DFT results

Task: estimate the mBJ result for lanthanum copper fluoride (LaCuF6) (space group R-3m) (fixed AcCuF6 cell).
Answer: largest on-site spin moment 1.289 Bohr magnetons

Task: estimate the MS-PBEl result for potassium neodymium oxide (KNdO2) (space group R-3m) (biaxial ε_∥ = +1%, (10-10) plane).
Answer: largest on-site spin moment 2.649 Bohr magnetons

Task: estimate the PBE+U result for RbB2VO6 (space group Pmn21).
Answer: largest on-site spin moment 0.000 Bohr magnetons

Q: What does DFT-HSE06 give for barium manganese tungsten oxide (BaMnWO6) (space group P312)?
A: The largest on-site spin moment is 2.963 Bohr magnetons.